Calculated properties

| compound | case | theory | total spin-up minus spin-down population of the C atoms [electrons] | total spin-up minus spin-down population of the Si atoms [electrons] | total spin-up minus spin-down population of the V atoms [electrons] |
|---|---|---|---|---|---|
| 4H-silicon carbide | complex formed by a carbon vacancy defect and vanadium substituting for silicon, 4H polytype, charge -2, spin 1/2, on the hexagonal site of C and the quasi-cubic site of Si, about Cs symmetry | r2SCAN on HSE06 geometries | 0.00 | -0.11 | 1.11 |